Calculated properties

r2SCAN meta-GGA run on FeMn7 (space group Fm-3m), neutral manganese vacancy (next to 2 Fe and 10 Mn), 32-atom cell, Fe-rich (remark: doubtful) finished: ΔEf = 1.79 eV
r2SCAN meta-GGA run on Ba6Ru2N6O (space group R-3) finished: near-Fermi-level density of states (DOS, window half-width ≈ 0.4 eV) = 0.363 states/eV per atom, spin polarisation of the electronic states near the Fermi level = 50.19 %, largest atomic spin magnetic moment = 0.602 μB
DFT-LDA run on CoRu5W2 (space group Amm2), substitutional zirconium impurity at the tungsten site (site 1 of 2), 1 in 8 finished: near-Fermi-level density of states (DOS, window half-width ≈ 0.4 eV) = 1.030 states/eV per atom
PBEsol+DMFT run on AsCr2 (space group P4/nmm), (100) surface, 7.0 Å film finished: largest local d moment surviving at long times in the paramagnet = 3.946 μB, maximum instantaneous local moment of a d shell = 4.096 μB
HSE06 hybrid DFT run on CaGe2LaNi4 (space group P-6m2), (11-20) surface, 8.1 Å film (remark: doubtful: it includes the strain energy of another functional's geometry) finished: surface energy = 1.38 J/m²
r2SCAN meta-GGA run on In4NP3 (space group Pmm2), neutral nitrogen vacancy, 32-atom cell finished: average outward breathing displacement of the defect's nearest neighbours = 0.020 Å, max. displacement of host atoms = 0.249 Å
vdW-DF3-opt2 run on AgBaSe3Y (space group Cmcm) (remark: doubtful: it includes the strain energy of another functional's geometry) finished: formation energy = -1.63 eV atom⁻¹
HSE06 hybrid DFT run on BaLa2Mn2O7 (space group I4/mmm), neutral manganese vacancy, 24-atom cell, from the pure elements (remark: doubtful: it includes the strain energy of another functional's geometry) finished: ΔEf = 4.91 eV
rVV10 run on vanadium(V) oxide (V2O5) (space group P-1), substitutional arsenic impurity at the vanadium site (5-fold site), 1 in 8 finished: length of lattice vector a = 4.285 Å, lattice parameter b = 6.619 Å, length of lattice vector c = 6.652 Å, average of the 5 shortest interatomic distances from the doping site = 1.834 Å, relative change in mean atomic volume = -1.024 %
r²SCAN+rVV10+SOC run on AuNi2Sn4 (space group R-3m), substitutional palladium impurity at the gold site, 1 in 4 finished: near-Fermi-level density of states (DOS, window half-width ≈ 0.4 eV) = 0.346 states/eV per atom
mBEEF run on GeOSc (space group P4/nmm), (100) surface, 7.4 Å film finished: work function Φ = 4.10 eV
r2SCAN meta-GGA run on BrCs3H2 (space group P-3m1), substitutional rubidium impurity at the cesium site (next to 6 H), 1 in 12 finished: substitution energy E_sub = 0.09 eV
optPBE-vdW run on AuCuSn2 (space group P-1) finished: near-Fermi-level density of states (DOS, window half-width ≈ 0.4 eV) = 0.368 states/eV per atom
HSE06 hybrid DFT run on GeSc4Se3 (space group I4/mmm), neutral nitrogen interstitial defect, 32-atom cell finished: near-Fermi-level density of states (DOS, window half-width ≈ 0.4 eV) = 0.289 states/eV per atom
DFT (PBEsol) run on CClLa2N3 (space group Cmmm), substitutional sulfur impurity at the chlorine site, 1 in 4 (remark: doubtful) finished: net spin magnetisation per cell = 0.154 μB, largest atomic spin magnetic moment = 0.027 μB
WC run on HfNi2Si2 (space group P4/nmm), Zr substituting for Hf, 1 in 8 (remark: doubtful: it includes the strain energy of another functional's geometry) finished: substitution energy E_sub = -0.31 eV